First-principles data

trigonal Ta2Ni4Zn3 (P-3m1, No. 164) by r²SCAN -> average imaginary part of the interband relative permittivity (800–2500 nm) 27
orthorhombic SrCaMgSbAs (Cmc21, No. 36) by r2SCAN+rVV10 -> atomic volume 28.5 Å^3/atom
monoclinic SrP4 (P21/c, No. 14) by r2SCAN+rVV10 -> average atomic basin volume of strontium from Bader analysis 20.4 Å^3, average atomic basin volume of phosphorus from Bader analysis 26.2 Å^3
monoclinic CaLa2CoO6 (P21/c, No. 14) by r2SCAN+U -> rigidity modulus 60.9 GPa, elastic modulus (E) 160 GPa, ν 0.32, calculated density 6.10 g/cm³, modulus of hydrostatic compression 144 GPa, AU 0.56
ZnSbO2Br (P21/m) by r2SCAN+rVV10 -> EFG Vzz (Zn) -3.27 ×10²¹ V/m², η of the EFG at Zn 0.52, magnitude of the Zn quadrupole coupling constant 9.65 MHz, highest-frequency Zn NQR line 2.76 MHz, EFG Vzz (Sb) -30.0 ×10²¹ V/m², η of the EFG at Sb 0.32
tetragonal Cs2HfIBr5 (I4mm, No. 107) by r2SCAN+rVV10 shifted to the HSE06 gap -> lowest photon energy with direct absorption coefficient α_dir ≥ 1 μm⁻¹ 3.75 eV, computed absorption onset relative to the band gap 0.02 eV, lowest photon energy with direct absorption coefficient α_dir ≥ 10 μm⁻¹ 4.11 eV, α_dir(589 nm) 0.00 per μm, ideal PCE at 0.5 μm absorber thickness (direct transitions only) 0.4 %
monoclinic Cu11Mg4O15 (Pm, No. 6) by HSE06 -> size of the largest magnetic moment inside any copper atomic sphere 0.75 μB, size of the largest magnetic moment inside any oxygen atomic sphere 0.13 μB
tetragonal Ac2BiHO (I-4m2, No. 119) by r²SCAN -> ratio of absorption cross-section to particle volume for a small sphere suspended in water at wavelengths of 400 to 700 nm 8.4 μm²/μm³, ratio of absorption cross-section to particle volume for a small sphere suspended in water at wavelengths of 700 to 1350 nm 0.93 μm²/μm³